crystal; case; functional; remark; d_min(O–Hf) [Å]; maximum bond distance r_max(O–Hf) [Å]; d(O–Si_ads) [Å]
pristine monoclinic HfO2(001); "surface O atom (bonded to 2 Hf, and to Si of the adsorbate; 0.1 Å above the adsorbate-free surface's top heavy atom) beside reacted SiH4 (split into SiH3 (on Hf and O) and H (on Hf)), adsorbate coverage of 0.95 per nm²"; r2SCAN+rVV10; "the surface is metastable, as it has a lower form; other products may be lower"; 2.09; 2.31; 1.64